Simulation summary

With r²SCAN, we obtain for Cu3Sc2InO6 (C2/m) a bulk elastic modulus of 145 GPa.
With vdW-DF, we obtain for TiNbAl6 (P4/mmm) a mean density of states in a window of roughly ±0.4 eV centred on E_F of 0.570 states/eV per atom.
With r²SCAN, we obtain for Y4AlSe2 (Cmcm) an average volume per atom of 26.4 A^3/atom.
With PBEsol, we obtain for the Ti_{Ta} defect (site 1 of 4) in ordered Ta1.6Nb0.4C (P-1) (on 1 of 16 sublattice sites) a substitution energy E_sub of -0.11 eV.
Calculations on the (010) Sc2BiSbO8 surface (Cmmm) (slab thickness = 6.9 Å) with r²SCAN yield an ionization potential (IP) of 7.77 eV.
Calculations on the (100) BaCo2Ga5 surface (Immm) (slab thickness = 10.1 Å) with HSE06 yield a mean density of states in a window of roughly ±0.2 eV centred on E_F of 0.457 states/eV per atom.
With r²SCAN, we obtain for the Sb_{Nb} defect in Ta2NbMoSe8 (P-6m2) (on 1 of 4 sublattice sites) (remark: doubtful: the cells may differ in a second way, such as a distortion that only some of them made, so their differences needn't come from the stated change) a mean density of states in a window of roughly ±0.4 eV centred on E_F of 0.432 states/eV per atom.
With PBEsol+DMFT, we obtain for WRu3Ge4 (R3) a maximum dynamically screened moment of a d shell in the paramagnetic state of 0.109 Bohr magnetons and a max. instantaneous d moment of 1.481 Bohr magnetons.
With PBEsol, we obtain for a neutral Ba vacancy in Ba2MgAu4Zn3 (P-4m2) (30-atom cell) a mean density of states in a window of roughly ±0.4 eV centred on E_F of 0.465 states/eV per atom.
With r²SCAN, we obtain for VHf2TaC4 (R-3m) a mean density of states in a window of roughly ±0.4 eV centred on E_F of 0.319 states/eV per atom.
Calculations on the (11-20) CdHg2Zn2S5 surface (R3m) (slab thickness = 4.0 Å) with HSEsol+SOC yield an E_vac − E_CBM of 3.63 eV.
With r²SCAN, we obtain for Sn substituting for In (site 1 of 2) in In3Ga2P2Sb3 (C2) (1 in 9) a unit-cell parameter a of 13.67 Å, a b-axis lattice constant of 6.160 Å, a cell parameter along the c axis of 9.619 Å and a volume change per atom of 1.113 %.